DFT results

As-doped AlN was studied in VASP (PBE+U), where its defect energy level relative to the valence band maximum equals 0.8096 eV, its capture barrier for holes equals 0.123 eV, its DLTS peak temperature Tm equals 436 K and its radiative capture coefficient for electrons equals 3.68 10⁻¹³ cm³/s. Within VASP (PBE+U), Be in Al24Ga12N36 is found to have a defect energy level relative to the valence band maximum of 0.9634 eV, a capture barrier for holes of 0.00964 eV, a log10(h⁺ capture coeff.) of -4.95 cm³/s and a DLTS peak temperature Tm of 391 K. Within VASP (PBE), C-doped Ga₃₀In₆N₃₆ is found to have a defect energy level relative to the valence band maximum of 0.5197 eV, a log10(h⁺ capture coeff.) of -6.15 cm³/s, a DLTS peak temperature Tm of 239 K and an Eem of 1.92 eV. Within VASP (PBE+U), Al₉Ga₂₇N₃₆ containing the Ba–O defect complex is found to have a defect energy level relative to the valence band maximum of 0.9574 eV, a capture barrier for holes of 0.156 eV, a log10(h⁺ capture coeff.) of -8.43 cm³/s and an Eem of 2.36 eV. the Ca defect in Ga₂₄In₁₂N₃₆ (layer thickness 4 nm) was studied in HSE06 with charge correction, with the valence edge from PBE+U shifted to HSE06, where its defect energy level relative to the valence band maximum equals 0.4990 eV. Al₁₆Ga₁₈In₂N₃₆ containing the Ca–O defect complex was studied in HSE06 with charge correction, and PBE+U band edges corrected to HSE06, where its defect energy level relative to the valence band maximum equals 0.5598 eV and its Eem equals 2.88 eV. Within VASP (PBE+U), Al₈Ga₂₈N₃₆ containing the Ca–O defect complex is found to have a defect energy level relative to the valence band maximum of 0.3871 eV, a log10(h⁺ capture coeff.) of -6.82 cm³/s, a DLTS peak temperature Tm of 188 K and an Eem of 2.82 eV. Ca–P in 8 nm of Al2Ga17In17N36 was studied in VASP (HSE06 on PBE+U geometries), where its defect energy level relative to the valence band maximum equals 0.8378 eV, its capture barrier for electrons equals 0.145 eV, its log₁₀ of the Shockley-Read-Hall (SRH) carrier lifetime equals -8.06 s and its internal quantum efficiency (IQE) at a current density of 1000 A/cm² equals 36.5 %.